HfTaMn2 [P4/mmm, no. 123], (110) surface plane, t_film = 4.3 Å by DFT-r2SCAN => calculated E_gap 0.00 eV
LaNiRuGe2 [I-4m2, no. 119], (100) surface plane, t_film = 6.1 Å by DFT-HSE06 => calculated E_gap 0.00 eV
TaV5Nb [P-1, no. 2] by DFT-HSE06 => calculated E_gap 0.00 eV
Zr4NS [I41md, no. 109], (100) surface plane, t_film = 7.9 Å by HISS => calculated E_gap 0.00 eV
TaNb2Mo3 [Cmm2, no. 35] by HISS => calculated E_gap 0.00 eV
Ba2Zr3O8 [C2/m], (110) surface, 17.2 Å film by DFT-HSE06 => calculated E_gap 4.99 eV
ZrBrClI2 [C2] by HSE06+D3 => calculated E_gap 3.23 eV
Mg2InBi [Pmmn, no. 59], (100) surface plane, t_film = 8.0 Å by DFT-PBEsol => calculated E_gap 0.00 eV